Calculated properties

Formula & Space group & Case & Functional & Result \\
\hline
LiBiSb₇InTe₁₄ & Pm, No. 6 & - & PBE+D3(BJ) & density 6.695 g/cm³; mean distance to the nearest neighbour 2.984 Å; lattice constant a 7.405 Å; lattice constant b 4.295 Å; lattice constant c 23.16 Å; β of the conventional cell 90.02 ° \\
(100)-oriented ordered In₀.₅Ga₀.₅Sb surface & Pmn2₁, No. 31 & 8.9 Å thick film & PBEsol & electron affinity 3.97 eV \\